First-principles data

GeYSbTe4, nanosheet, in the GeBiSbTe4 lattice; DFT-PBEsol; average nearest-neighbour interatomic distance: 2.940 Å; thickness between the outermost atoms: 11.13 Å; mean distance d$_{avg}$ of the 6 nearest atoms from the Y site: 3.049 Å
titanium orthosilicate (TiSiO$_4$) (space group No. 65), -2.25% biaxial strain in (010), no Poisson relaxation; DFT-PBEsol; average nearest-neighbour interatomic distance: 1.788 Å; shortest Ti–neighbor distance in the first coordination shell: 1.877 Å; maximum distance from Ti to its first-shell neighbors: 1.985 Å
ScGe2GaTe5 (space group P3m1), on the lattice of ScGe2SbTe5; rev-vdW-DF2; average nearest-neighbour interatomic distance: 2.881 Å; mean distance d$_{avg}$ of the 6 nearest atoms from the Ga site: 3.006 Å
GeSb$_2$Se$_2$Te$_2$, sheet, biaxial strain ε$_∥$ = +0.75%; DFT-PBEsol; average nearest-neighbour interatomic distance: 2.851 Å; thickness between the outermost atoms: 10.55 Å; shortest Te–neighbor distance in the first coordination shell: 2.960 Å; maximum distance from Te to its first-shell neighbors: 3.129 Å
GaIn$_7$TeSe$_7$ (space group No. 156), strained +5.4% in shear between [11-20] and [0001]; PBE+D3(BJ); average nearest-neighbour interatomic distance: 2.660 Å; shortest Ga–neighbor distance in the first coordination shell: 2.555 Å; maximum distance from Ga to its first-shell neighbors: 2.627 Å
TiHfSi$_4$ (space group No. 38), ε = +1.5% along [100], all other strain components zero; DFT-PBEsol; average nearest-neighbour interatomic distance: 2.543 Å; shortest Si–neighbor distance in the first coordination shell: 2.421 Å; maximum distance from Si to its first-shell neighbors: 2.778 Å
VTi$_3$S$_8$ (space group No. 10), at the lattice parameters of Hf$_3$VS$_8$; PBE+D3(BJ); average nearest-neighbour interatomic distance: 2.443 Å; mean distance d$_{avg}$ of the 6 nearest atoms from the Ti site: 2.456 Å
SnGeSi$_2$O$_8$ (space group No. 35), +1.6% biaxial strain in (100), no Poisson relaxation; DFT-PBEsol; average nearest-neighbour interatomic distance: 1.834 Å; shortest Sn–neighbor distance in the first coordination shell: 2.033 Å; maximum distance from Sn to its first-shell neighbors: 2.060 Å
As$_2$STe$_2$ (space group No. 160), at the lattice parameters of Sb$_2$STe$_2$; PBE+D3(BJ); average nearest-neighbour interatomic distance: 2.809 Å; mean first-shell distance at the As site: 2.864 Å
Sn$_8$CuAu (space group No. 21), ε = +2% along [100], all other strain components zero; DFT-PBEsol; average nearest-neighbour interatomic distance: 2.786 Å; shortest Au–neighbor distance in the first coordination shell: 2.869 Å; maximum distance from Au to its first-shell neighbors: 2.918 Å
Na3MnCPO7 (space group P21/m), +2% uniaxial strain along [001], other dimensions held; DFT-PBEsol; average nearest-neighbour interatomic distance: 1.701 Å; shortest P–neighbor distance in the first coordination shell: 1.550 Å; maximum distance from P to its first-shell neighbors: 1.563 Å
Cu2AgSn (space group Fm-3m), +3% shear strain between [110] and [001]; DFT-r2SCAN; average nearest-neighbour interatomic distance: 2.690 Å; shortest Cu–neighbor distance in the first coordination shell: 2.688 Å; maximum distance from Cu to its first-shell neighbors: 2.773 Å
PtTiSi$_2$ (space group No. 31), +1.5% biaxial strain in (001), no Poisson relaxation; DFT-PBE; average nearest-neighbour interatomic distance: 2.573 Å; shortest Ti–neighbor distance in the first coordination shell: 2.637 Å; maximum distance from Ti to its first-shell neighbors: 2.782 Å
PbGe7 (space group Pmm2), +4.5% shear strain between [100] and [010]; DFT-r2SCAN; average nearest-neighbour interatomic distance: 2.493 Å; shortest Ge–neighbor distance in the first coordination shell: 2.448 Å; maximum distance from Ge to its first-shell neighbors: 2.692 Å
NbZrHf$_2$O$_8$ (space group No. 160), at the lattice parameters of Hf$_2$ZrGeO$_8$; DFT-r2SCAN; average nearest-neighbour interatomic distance: 2.147 Å; mean distance d$_{avg}$ of the 8 nearest atoms from the Nb site: 2.145 Å
Nb$_2$TaAsO$_{10}$ (space group No. 81), at the lattice parameters of TaNb$_2$VO$_{10}$; DFT-PBEsol; average nearest-neighbour interatomic distance: 1.780 Å; mean distance d$_{avg}$ of the 4 nearest atoms from the As site: 1.718 Å
RbNaO8Br2 (space group R3m), on the lattice of RbNaO8Cl2; PBE+D3(BJ); average nearest-neighbour interatomic distance: 1.858 Å; mean distance d$_{avg}$ of the 4 nearest atoms from the Br site: 1.650 Å
Al$_3$Ga$_2$N$_5$ (space group No. 160), strained +3% in shear between [11-20] and [1-100]; DFT-PBEsol; average nearest-neighbour interatomic distance: 1.898 Å; shortest Al–neighbor distance in the first coordination shell: 1.887 Å; maximum distance from Al to its first-shell neighbors: 1.919 Å
VCd$_2$AsO$_7$ (space group No. 12), strained +5.4% in shear between [100] and [010]; DFT (LDA); average nearest-neighbour interatomic distance: 1.780 Å; shortest Cd–neighbor distance in the first coordination shell: 2.160 Å; maximum distance from Cd to its first-shell neighbors: 2.365 Å
monoclinic tungstia (space group No. 14), strained +1.2% in shear between [010] and [100]; DFT-PBEsol (remark: doubtful: the cells may differ in a second way, such as a distortion that only some of them made, so their differences needn't come from the stated change); average nearest-neighbour interatomic distance: 1.810 Å; shortest W–neighbor distance in the first coordination shell: 1.789 Å; maximum distance from W to its first-shell neighbors: 2.093 Å
Bi$_4$Ga$_3$Al (space group No. 215), at the lattice parameters of AlGa$_3$Sb$_4$; DFT-PBEsol; average nearest-neighbour interatomic distance: 2.652 Å; mean distance d$_{avg}$ of the 4 nearest atoms from the Bi site: 2.653 Å
Ru$_2$CaPAs (space group No. 107), at the lattice parameters of CaFe$_2$PAs; DFT-PBEsol; average nearest-neighbour interatomic distance: 2.414 Å; mean distance d$_{avg}$ of the 4 nearest atoms from the Ru site: 2.306 Å
ZrGeSb (space group P4/nmm), +1.5% shear strain between [100] and [001]; DFT-PBEsol; average nearest-neighbour interatomic distance: 2.812 Å; shortest Zr–neighbor distance in the first coordination shell: 2.842 Å; maximum distance from Zr to its first-shell neighbors: 3.099 Å
PdCo$_2$Fe$_3$ (space group No. 65), at the lattice parameters of Fe$_3$Co$_2$Ni; DFT-PBE; average nearest-neighbour interatomic distance: 2.419 Å; mean distance d$_{avg}$ of the 14 nearest atoms from the Pd site: 2.649 Å